the coincidence interface of Al3Sc(111) with Ru(0001), matched at 3:13 surface cells, rotated by 16.1°, Ru strained by 2.7% and 2.7% | RPBE (remark: the same calculation in r2SCAN missed its lab check; an idealized interface) | work of adhesion: 3.33 J/m²
the bcc Mo(110) / C40 TaSi2(0001) junction, listed from the bottom up, matched at 11:4 surface cells, strained by up to 2.2%, each crystal's close-packed rows turned from the last one's by 11° | RPBE (remark: the same calculation in r2SCAN missed its lab check; an idealized interface) | work of adhesion (between the lower Mo and the upper TaSi2): 3.82 J/m²
the fcc Rh(111) / MnP-type NiSi(010) junction, listed from the bottom up, matched at 23:5 surface cells, strained by up to 0.4%, each crystal's close-packed rows turned from the last one's by 3° | r²SCAN (remark: this method missed its lab check; an idealized interface; it has moments that may be an artifact; a lower structure may exist) | work of adhesion (between the lower Rh and the upper NiSi): 4.11 J/m²
fcc Ir(111) / Rh2Si-terminated MnP-type RhSi(101) junction, stacking listed from the bottom, 12:3 coincidence supercell, up to 1.8% strain, close-packed rows aligned | PBEsol (remark: the same calculation in r2SCAN missed its lab check; an idealized interface) | work of adhesion (between the lower Ir and the upper RhSi): 3.91 J/m²